Task: estimate the TM result for a sheet of ZrTeSe4 (C2/m) (2 layers).
Answer: electron affinity 4.61 eV

Task: estimate the BEEF-vdW result for a (010)-oriented surface of Li2NbO3 (C2/m, No. 12) (slab thickness = 4.4 Å).
Answer: electron affinity 2.72 eV